SrHfO<sub>3</sub> crystallized in a perovskite lattice, (001) layer biaxially strained by -3%, I4/mcm space group, pseudocubic a axis no longer than b by LDA (remark: the same calculation in r2SCAN+rVV10 missed its lab check; its symmetry isn't settled; r2SCAN+rVV10 missed a lab check of how strain shifts anatase's soft mode) => frequency of the a-polarised soft phonon 130 cm⁻¹, frequency of the b-polarised soft phonon 130 cm⁻¹, frequency of the soft mode polarized along c 212 cm⁻¹, fractional soft-mode contribution to ε<sub>ion</sub> along a 0.32, relative weight of the soft mode in the phonon part of the permittivity (E ∥ b) 0.32, soft-mode dielectric strength normalised to the sum over all polar phonons (E ∥ c) 0.89
superlattice of alternating rutile TiO<sub>2</sub> and GeO<sub>2</sub> layers in the (110) orientation, 3 and 1 cation planes in turn, stress-free, space group Pmmm, the ideal rutile cell's axes a ≤ b by LDA (remark: the same calculation in r2SCAN+rVV10 missed its lab check; undoped rutile TiO2 comes out much too soft) => frequency of the a-polarised soft phonon 176 cm⁻¹, frequency of the b-polarised soft phonon 176 cm⁻¹, frequency of the soft mode polarized along c 79 cm⁻¹, fractional soft-mode contribution to ε<sub>ion</sub> along a 0.29, relative weight of the soft mode in the phonon part of the permittivity (E ∥ b) 0.29, soft-mode dielectric strength normalised to the sum over all polar phonons (E ∥ c) 0.25
rutile TiO2 with 1 Mg for Ti and 1 O vacancy in 8 formula units, lowest arrangement found, (101) film clamped to the lattice of SnO2, space group P1, the ideal rutile cell's axes by r2SCAN+rVV10 (remark: this method missed its lab check; for one orientation of the dopants; the cell is polar, so this may be a frozen ferroelectric's response; r2SCAN+rVV10 missed a lab check of how strain shifts anatase's soft mode; undoped rutile TiO2 comes out much too soft) => frequency of the a-polarised soft phonon 79 cm⁻¹, frequency of the b-polarised soft phonon 91 cm⁻¹, frequency of the soft mode polarized along c 79 cm⁻¹, fractional soft-mode contribution to ε<sub>ion</sub> along a 0.30, relative weight of the soft mode in the phonon part of the permittivity (E ∥ b) 0.12, soft-mode dielectric strength normalised to the sum over all polar phonons (E ∥ c) 0.59
anatase cell of 8 TiO<sub>2</sub> units in which gadolinium replaces 2 of the titanium atoms and 1 oxygen atom is missing, lowest-energy config. found, stress σ = 0, s.g. P1, ideal anatase axes a ≤ b by GGA-PBEsol (remark: the same calculation in r2SCAN+rVV10 missed its lab check; the anatase cell is probably only metastable; the anatase cell is partly reconstructed) => frequency of the a-polarised soft phonon 182 cm⁻¹, frequency of the b-polarised soft phonon 120 cm⁻¹, frequency of the soft mode polarized along c 72 cm⁻¹, fractional soft-mode contribution to ε<sub>ion</sub> along a 0.17, relative weight of the soft mode in the phonon part of the permittivity (E ∥ b) 0.12, soft-mode dielectric strength normalised to the sum over all polar phonons (E ∥ c) 0.12
Ruddlesden-Popper Sr3Zr2O7, (001) film at 0% biaxial strain, space group Cmc21, the ideal Ruddlesden-Popper cell's axes a ≤ b by LDA (remark: the same calculation in r2SCAN+rVV10 missed its lab check; r2SCAN+rVV10 missed a lab check of how strain shifts anatase's soft mode) => frequency of the a-polarised soft phonon 143 cm⁻¹, frequency of the b-polarised soft phonon 143 cm⁻¹, frequency of the soft mode polarized along c 159 cm⁻¹, fractional soft-mode contribution to ε<sub>ion</sub> along a 0.17, relative weight of the soft mode in the phonon part of the permittivity (E ∥ b) 0.17, soft-mode dielectric strength normalised to the sum over all polar phonons (E ∥ c) 0.16
anatase cell of 8 TiO<sub>2</sub> units in which gallium replaces 2 of the titanium atoms and 1 oxygen atom is missing, energetically most favorable arrangement found, stress-free (C2/m), referred to the ideal anatase cell with a ≤ b by LDA (remark: the same calculation in r2SCAN+rVV10 missed its lab check; the anatase cell is probably only metastable) => frequency of the a-polarised soft phonon 299 cm⁻¹, frequency of the b-polarised soft phonon 203 cm⁻¹, frequency of the soft mode polarized along c 321 cm⁻¹, fractional soft-mode contribution to ε<sub>ion</sub> along a 0.26, relative weight of the soft mode in the phonon part of the permittivity (E ∥ b) 0.10, soft-mode dielectric strength normalised to the sum over all polar phonons (E ∥ c) 0.15
Sc/F co-substituted anatase TiO<sub>2</sub> with 2 Sc on the Ti sublattice and 2 F on the O sublattice per 8 f.u., energetically most favorable arrangement found, stress-free (C2/m), referred to the ideal anatase cell with a ≤ b by LDA (remark: the same calculation in r2SCAN+rVV10 missed its lab check) => frequency of the a-polarised soft phonon 75 cm⁻¹, frequency of the b-polarised soft phonon 160 cm⁻¹, frequency of the soft mode polarized along c 156 cm⁻¹, fractional soft-mode contribution to ε<sub>ion</sub> along a 0.10, relative weight of the soft mode in the phonon part of the permittivity (E ∥ b) 0.23, soft-mode dielectric strength normalised to the sum over all polar phonons (E ∥ c) 0.12
perovskite-type BaTiO<sub>3</sub> in which hafnium replaces 6 of the titanium atoms in 8 formula units, one quasi-random cell, stress-free, space group Pmc21, pseudocubic axes a ≤ b ≤ c by LDA (remark: the same calculation in r2SCAN+rVV10 missed its lab check; the cell is polar, so this may be a frozen ferroelectric's response; its symmetry isn't settled) => frequency of the a-polarised soft phonon 89 cm⁻¹, frequency of the b-polarised soft phonon 97 cm⁻¹, frequency of the soft mode polarized along c 117 cm⁻¹, fractional soft-mode contribution to ε<sub>ion</sub> along a 0.11, relative weight of the soft mode in the phonon part of the permittivity (E ∥ b) 0.17, soft-mode dielectric strength normalised to the sum over all polar phonons (E ∥ c) 0.27